Simulation summary

| Formula | Space group | System | Method | Remark | Energy of formation [eV] |
|---|---|---|---|---|---|
| Ti3Ta2Al2C3 | R3m | neutral Ti vacancy (VTi) (site 2 of 3), 40-atom cell, chemical potentials of the pure elements | SOGGA | doubtful: it includes the strain energy of another functional's geometry | 5.27 |